Simulation summary

compound	symmetry	case	theory	remark	result	experiment
SiGa	F-43m	-	PET-OMAD-S (machine-learned potential)	-	formation energy 0.3 eV per atom	-
NaHSeO4	P21/c	-	r2SCAN	-	formation energy -1.2 eV per atom	NaHSeO4 (phase not stated): formation enthalpy = -821.4 kJ/mol (298 K)
Ga2Sn	P6_3/mmc	-	PBEsol	-	cell volume per atom 21 Å^3/atom	-
Sb2Al3P2As3	R3m	-	PBE	-	density 3.802 g cm⁻³; ⟨d_NN⟩ 2.490 Å; cell parameter a 3.993 Å; c-axis length 58.01 Å; average Sb-site bond length (4 nearest neighbors) 2.871 Å	-
tetradymite-type Sb2SeTe2	-	-	vdW-DF-C09	-	lowest optical phonon frequency at Γ (imaginary shown as negative) 49.36 1/cm	-
WMoS4	-	sheet, -2% uniaxial strain in its plane, at right angles to a shortest lattice vector	HSE06@PBE	-	ionisation energy 6.0 eV	-
As4Se4BrClI2	-	sheet	HSEsol	-	computed lowest direct band-gap energy E_dir 2.049 eV	-
ordered ZrS0.5Se1.5	P3m1	-	GFN1-xTB (tight binding)	doubtful: it relaxed to a cell whose proportions differ from the given one's by over 8%	lowest optical phonon frequency at Γ (imaginary shown as negative) 18.61 1/cm	-